First-principles data

compound; space group; case; theory; remark; result
reactant adduct in the vapor-phase ligand-exchange step SiCl(CH3)3 + AlH3 → SiH(CH3)3 + AlH2Cl; -; spin-zero state; ωB97X-D3(BJ); -; "Al-Cl bond distance (bond that forms during the reaction) 2.48 Å; Mayer bond order (MBO) of the Al–Cl bond created during the reaction 0.39"
gas-phase reaction SiCl3(CH2CH2CH3) + SiH(OSiH3)3 → SiHCl2(CH2CH2CH3) + SiCl(OSiH3)3; -; "second reactant: a molecular model of a hydride; surface modeled: silica"; transition-state theory with Eckart tunneling on ωB97M-V//ωB97X-D3(BJ); not checked against measurements; "log10 P_rxn (per collision, T = 100 °C, high-pressure limit) -30.8; log10 P_rxn (per collision, T = 200 °C, high-pressure limit) -25.8; log10 P_rxn (per collision, T = 300 °C, high-pressure limit) -22.5; log10 P_rxn (per collision, T = 400 °C, high-pressure limit) -20.2"
second transition state in the aqueous cleavage of the Si-Si bond of SiH(SiH3)2-SiH3 (a cluster model of silicon) by HF with H3O⁺; -; "3 further explicit waters, etchant at 1 mol/L, its parts already together, associative path; at this point: Si-Si breaks and H transfer"; ωB97M-V/SMD//B3LYP-D4; -; "WBI(Si–Si_leaving) 0.14; intrinsic atomic orbital partial charge on the central silicon atom 0.67 e; IAO atomic charge on the departing Si atom -0.12 e"
wurtzite ZnO; -; stress-free, uniform polarization reversal through the layered hexagonal structure; r²SCAN+rVV10; -; "V‡ per cation site 22.41 Å³; c/a (TS) 1.303; theoretical Eg (at the transition state) 1.45 eV"
alpha-quartz SiO2; P3221; B on Si's site next to F on O's site, charge -1, spin 1/2, about C1 symmetry, nucleus: O with 2 Si at 1.60 to 1.65 Å, 1.65 Å from the atom with the most spin, the lower in isotropic coupling's size of 2 such; DD-PBE0 on HSE06 geometries; this charge is never the stable one; "¹⁷O isotropic hyperfine coupling constant -49.9 MHz; oxygen-17 anisotropic hyperfine constant b, defined by A∥ = a + 2b -6.15 MHz; CQ(¹⁷O) -5.73 MHz; spin density integrated over the atom's Voronoi cell 0.039 electrons"
Si0.5Ge0.5(100) 2×1 with a single H bonded to each dimer atom; -; etch step (*Ge)(*GeH)(*Si)SiH + Cl2(g) → (*Ge)(*Si)SiHCl + *GeHCl (Cl2 breaking the Si-Ge dimer bond), site with one Si atom initially bonded to one H (1.49 Å), one Si (2.36 Å) and two Ge (2.40, 2.45 Å), 1.22 nm² surface cell; transition-state theory on HSE06-D3(BJ)//r²SCAN+rVV10; "r2SCAN+rVV10 missed its lab check on barriers; a lower path may exist; one random arrangement of the alloy"; "log10(rate/s⁻¹) per free site, from the gas at 1 Torr and 25 °C -1.7; log10(rate/s⁻¹) per free site, from the gas at 1 Torr and 250 °C 0.3; log10(rate/s⁻¹) per free site, from the gas at 1 Torr and 600 °C 1.5; log10 of the first-order rate constant in s⁻¹ for reaction of the adsorbed reactant at 25 °C 4.4; log10 of the first-order rate constant in s⁻¹ for reaction of the adsorbed reactant at 250 °C 7.9; log10 of the first-order rate constant in s⁻¹ for reaction of the adsorbed reactant at 600 °C 9.7"
extra Cu atom in methyl-doped organosilicate glass (SiCOH) at one CH3 to three Si; -; total charge -1, EF halfway between the band edges, sample mean over cells with the metal at each cell's lowest-energy site; r²SCAN+rVV10 on r²SCAN geometries; "not checked against measurements; the glass is a bond-switching model"; "E_sol (ref. bulk Cu) 4.39 eV; E_sol (ref. free Cu atom) 0.26 eV"
H2S on amorphous HfO2 with 6.7 OH/nm²; -; 0.84 intact molecules per nm²; HSE06-D3//r²SCAN+rVV10; "not checked against measurements; one small patch, and a learned potential made the glass"; adsorption energy (negative if bound) -0.70 eV
indium zinc oxide (amorphous, 5 In per 1 Zn); -; "In atom (bonded to 5 O; 3.52 Å from the defect) at an O vacancy (charge 0; the missing O was bonded to 1 In and 2 Zn; nearest metals In at 1.7 Å, Zn at 1.7 Å, Zn at 2.6 Å, In at 3.5 Å and In at 3.6 Å)"; r²SCAN; "not checked against measurements; a learned potential made the glass; with the core hole its sign may differ"; "initial-state In 1s core-level binding energy shift relative to the In average in the defect-free film -0.31 eV; In 1s binding energy shift without final-state effects, relative to the same atom in the absence of the defect -0.10 eV"
gas-phase reaction C6H5NH2 + SiH(NH2)3 → H2 + Si(NH2)3(NHC6H5); -; "second reactant: a molecular model of a hydride on nitride; surface modeled: silicon nitride"; ωB97X-D3(BJ); -; "r(H–N) of the reacting bond in the first reactant 1.01 Å; MBO(H–N) for the reacting bond in the first reactant 0.98; Si–H bond length (reacting bond, second reactant) 1.49 Å; Mayer bond order (MBO) of the reactive Si–H bond in the second reactant 0.95; Hirshfeld charge on Si in the second reactant 0.42 e"
indium gallium oxide (amorphous, 1 In per 5 Ga); -; O atom (bonded to 3 Ga at 1.85 to 1.92 Å), pristine, quenched model 1; r²SCAN; "such values missed their lab check; a learned potential made the glass"; "¹⁷O quadrupolar coupling constant C_Q 4.64 MHz; asymmetry parameter η of the electric field gradient tensor 0.17"
hexagonal Ge; P6_3/mmc; Sn-on-Ge substitutional defect at the (0001)-plane I3 (T2) SF, 0 charge state, referenced to the corresponding site in the bulk; r²SCAN (VASP); not checked against measurements; "site energy at 1.2 Å from the fault center (hexagonal stacking) 0.010 eV; site energy ΔE in a cubic (ABC) stacking environment, 2.1 Å from the central plane of the planar defect 0.028 eV; site energy ΔE in a cubic (ABC) stacking environment, 4.5 Å from the central plane of the planar defect 0.030 eV; site energy at 5.3 Å from the fault center (hexagonal stacking) 0.012 eV; site energy at 11.1 Å from the fault center (hexagonal stacking) -0.001 eV"
gas-phase DEA reaction MoCl2Br + e⁻ → MoClBr⁻ + Cl; -; -; PBE0-D3(BJ)//ωB97X-D3(BJ); not checked against measurements; Eth (thermochemical, 0 K) 1.45 eV
single gas-phase pair of neutral Ni and Rh atoms; -; lowest potential curve found, separated-atom asymptote set to zero; scalar-relativistic r²SCAN; not checked against measurements; "pair potential V(r) at r = 0.3 Å 8029.4 eV; pair potential V(r) at r = 0.35 Å 5393.4 eV; pair potential V(r) at r = 0.4 Å 3736.0 eV; pair potential V(r) at r = 0.45 Å 2671.5 eV; pair potential V(r) at r = 0.5 Å 1961.7 eV; pair potential V(r) at r = 0.6 Å 1031.1 eV"
aqueous conversion of [Bi(NO3)(H2O)7]²⁺ (square antiprismatic, singlet, ligand bound by 1 O) to [Bi(NO3)(H2O)5]²⁺ (pentagonal bipyramidal, singlet, ligand bound by 2 O); -; "balanced by liquid water; ligand, in any protonation state: nitrate"; ωB97M-V/SMD//B3LYP-D4 with no outer waters; not checked against measurements; standard Gibbs energy difference (products − reactants) at 25 °C 7.9 kJ/mol
the gas-phase reaction Cu(acac) + H2O → Cu(OH) + Hacac; -; acac: acetylacetonato; r²SCAN-D4//PBE0-D3(BJ); not checked against measurements; reaction enthalpy at 298 K 112.4 kJ/mol
NH3 + Cl → NH2 + HCl reaction with all species adsorbed on Cu(111); -; -; RPBE//rev-vdW-DF2; not checked against measurements; surface reaction energy ΔE, each adsorbate in its own cell 1.47 eV
complex of one aluminum vacancy and one oxygen atom substituting for nitrogen at the (10-10)-oriented 180° domain wall of wurtzite AlN; -; IDB* (zigzag) domain wall, total defect charge q = -2, defect at x, y, z = (0.333, 0.667, 0) and (-0.333, 0.333, 0) in the non-polar parent phase cell, one per 93 Å² of wall area, no bowing or kinks during wall motion; r²SCAN+rVV10; "not checked against measurements; uncorrected for its images' field, which can attract the wall"; "maximum cumulative energy rise as the domain wall passes the defect, easier direction 3.759 eV; maximum cumulative energy rise as the domain wall passes the defect, harder direction 3.980 eV"
gaseous AuI2; -; name: gold diiodide; ωB97M-V//ωB97X-D3(BJ); "not checked against measurements; a ground state's spin is unsure"; ionization energy (adiabatic) 8.61 eV
gas-phase dissociative ionization e⁻ + BMe2(PH3) → BMe(PH3) + CH3⁺ + 2 e⁻; -; -; B2GP-PLYP-D3(BJ)//ωB97X-D3(BJ); "not checked against measurements; a ground state's spin is unsure"; Eth (thermochemical, 0 K) 13.65 eV
underdense amorphous InGaZnO4 of density 4.75 g/cm³; -; "Zn atom (bonded to 4 O; 3.24 Å from the defect) at an O vacancy holding two H (charge 0; as two H on metals; the missing O was bonded to 2 In, 1 Ga and 1 Zn; nearest metals In at 2.0 Å, Ga at 2.3 Å, In at 2.5 Å, Zn at 2.5 Å and Zn at 3.4 Å)"; r²SCAN; "such values missed their lab check; a learned potential made the glass"; "⁶⁷Zn NMR quadrupolar coupling parameter C_Q -18.6 MHz; asymmetry parameter η of the electric field gradient tensor 0.89"
ion-pair production in the gas phase (e + PCl2(SH) → PCl(SH)⁺ + Cl⁻ + e); -; -; CCSD(T)//ωB97X-D3(BJ); not checked against measurements; Eth (thermochemical, 0 K) 7.59 eV
a shorted capacitor of wurtzite Ga0.67Sc0.33N (0001) between Mo-ended MoN(0001) electrodes; -; 8 cation planes thick, ordered alloy with zigzag chains of the rarer cation, NiAs-type MoN strained to fit the film, single domain, planes counted from the interface that the polarization points away from; r²SCAN+rVV10; "not checked against measurements; an interface reacted"; "out-of-plane polar cation–anion displacement in cation layer 1 1.19 Å; out-of-plane polar cation–anion displacement in cation layer 2 0.59 Å; out-of-plane polar cation–anion displacement in cation layer 3 0.57 Å; out-of-plane polar cation–anion displacement in cation layer 4 0.58 Å; out-of-plane polar cation–anion displacement in cation layer 5 0.59 Å; out-of-plane polar cation–anion displacement in cation layer 6 0.61 Å"
the gas-phase reaction TeH(nPr) → Te + C3H8; -; -; CCSD(T)//PBE0-D3(BJ); "not checked against measurements; spin-orbit coupling is treated only roughly"; reaction enthalpy at 298 K 70.1 kJ/mol
HCl adsorbed on Si/Ti-terminated Ti5Si3(0001); -; -; rev-vdW-DF2; "this method missed its lab check; the program warned about an electronic state"; adsorption energy E_ads (negative = bound) -0.48 eV
amorphous phase of In-Ga-Zn-O with 1:1:2 cation stoichiometry; -; "O atom (neighbours Ga at 1.84 Å (which has 4 O), Ga at 1.88 Å (3 O), Zn at 1.99 Å (4 O); 2.9 Å from the defect) at an O vacancy (charge +1; the missing O was bonded to 2 Ga and 1 Zn; nearest metals Ga at 1.7 Å, Ga at 2.2 Å, Ga at 3.1 Å, Zn at 3.3 Å and Zn at 3.4 Å)"; HSE06 on r²SCAN geometries; "a learned potential made the glass; this form is never the stable one in HSE06"; "local s spin magnetization inside the PAW sphere 0.012 electrons; p-orbital spin population in the atom's PAW sphere 0.054 electrons"
reaction Al(Me-amd)(CH3)2* → Al(CH3)2* + Me-amd* on Ru(0001); -; Me-amd: N,N'-dimethylacetamidinate; harmonic transition-state theory on RPBE//rev-vdW-DF2; a bond is so stretched that an adsorbate may be little more than its pieces; "log10 of the forward rate constant in s⁻¹ at 200 °C 12.0; log10 of the forward rate constant in s⁻¹ at 300 °C 12.4; log10 of the forward rate constant in s⁻¹ at 400 °C 12.6"
amorphous phase of In-Ga-Zn-O with 3:1:2 cation stoichiometry; -; "In atom (bonded to 5 O and 1 H; to 6 O without the defect; 1.99 Å from the defect) at an O vacancy holding one H (charge +1; as H on metal; the missing O was bonded to 2 In, 1 Ga and 1 Zn; nearest metals In at 2.0 Å, In at 2.2 Å, Ga at 2.3 Å, Zn at 2.9 Å and Ga at 3.3 Å)"; HSE06 on r²SCAN geometries; "such values missed their lab check, which had only other elements; a learned potential made the glass; the sign means little, as η is near 1"; ¹¹⁵In NMR quadrupolar coupling parameter C_Q 149 MHz
bixbyite In2O3; Ia-3; N on O's site next to a vacancy of In, in its lowest form at each charge; HSE; not checked against measurements; "trace of the relaxation volume tensor for q = +2, EF at the VBM 4.5 Å³; charge-state +2 relaxation volume, Fermi level pinned to the conduction band edge 16.4 Å³; minimum dE_f/dε over defect orientations for biaxial tensile strain in the (001) plane, q = +2, EF at the VBM -60 meV/%; upper bound over defect orientations of the formation energy change per unit tensile biaxial strain in the (001) plane, charge +2, Fermi level at VBM -40 meV/%; lowest slope of formation energy vs. tensile strain among defect orientations, uniaxial stress along [110], charge +2, Fermi level at the valence band maximum -37 meV/%; maximum strain derivative of the defect formation energy over orientations, uniaxial tension along [110], charge state +2, Fermi level at the VBM 4 meV/%"
Zn in place of one Rh atom 1.8 Å below the Rh(100) surface; -; -; RPBE on rescaled rev-vdW-DF2 geometries; the same calculation in rev-vdW-DF2 missed its lab check on pure metals; "ΔE_sub (Zn from Zn(s), Rh to Rh(s)) -0.48 eV; segregation energy relative to the equivalent site 3.7 Å below the surface (negative if this site is favored) -0.10 eV"
amorphous In-Ga-Zn oxide (In:Ga:Zn = 1:3:6); -; "O atom (neighbours Ga at 1.85 Å (which has 4 O), Zn at 1.93 Å (4 O), Zn at 1.96 Å (4 O); 2.81 Å from the defect) at interstitial H (charge -1; as H on metal; nearest metals Ga at 1.6 Å, Ga at 2.3 Å, Zn at 2.6 Å, Zn at 3.1 Å and Zn at 3.3 Å)"; r²SCAN; "not checked against measurements; a learned potential made the glass; usually not the lowest form at this charge; without the cell's charged background, about 0.2 eV higher per unit of positive charge; with the core hole its sign may differ"; "initial-state O 1s core-level binding energy shift relative to the O average in the defect-free film -0.10 eV; O 1s binding energy shift without final-state effects, relative to the same atom in the absence of the defect -0.50 eV"
Ir(111), with a quarter layer of O in fcc hollows (2×2); -; "surface Ir atom (bonded to H and 9 Ir; 1.2 Å below the adsorbate-free surface's top heavy atom; one of 3 alike) beside intact adsorbed GaEt3, coverage 0.98 per nm²"; r²SCAN ΔSCF on r²SCAN+rVV10 geometries; "its lab check passed, but had no case like this; at best metastable, as a reacted form is lower"; "Fermi-referenced Ir 4f7/2 XPS binding energy calibrated to a single measured peak 60.21 eV; Ir 4f7/2 BE shift from the substrate signal -0.60 eV; initial-state contribution to the Ir 4f7/2 core-level shift relative to the substrate peak -0.59 eV; Ir 4f7/2 XPS shift due to final-state effects, measured from the substrate's own peak -0.01 eV"